gaseous RhMe2⁺ (triplet, cation of: dimethylrhodium) was studied in ωB97X-D3(BJ) (remark: a ground state's spin is unsure), where its q<sub>Hirshfeld</sub>(Rh) equals 0.79 e, its Hirshfeld group charge of each methyl ligand equals 0.11 e, its Hirshfeld atomic spin population of rhodium equals 1.78 and its Hirshfeld spin population per CH3 ligand equals 0.11. gaseous Rh(CO)(PMe3)⁺ (singlet, cation of: carbonyl(trimethylphosphine)rhodium) was studied in ωB97X-D3(BJ), where its q<sub>Hirshfeld</sub>(Rh) equals 0.34 e, its net Hirshfeld charge on coordinated CO equals 0.06 e and its Hirshfeld charge on the trimethylphosphine ligand equals 0.60 e.